Calculated properties

gaseous CF2BrI⁻, doublet, anion of: bromodifluoroiodomethane
functional: ωB97X-D3(BJ)
angle F-C-I: 108 °